Calculated properties

F-terminated m-HfO2(-111) (18.3 F nm⁻²), surface Hf atom (bonded to 3 O and 4 F, and to S of the adsorbate; 2.1 Å below the adsorbate-free surface's top heavy atom) beside intact adsorbed BuSH, adsorbed at an areal density of 0.76/nm²
functional: HSE06 ΔSCF on r²SCAN+rVV10 geometries
remark: its lab check passed, but had no case like this; the surface is metastable, as it has a lower form; a bond of the surface opens; less sure, as electrons probably drifted into a level that the hole pulls down; less sure for a transition metal in a compound
core-level Hf 4f7/2 binding-energy shift (relative to the substrate's own line): 0.86 eV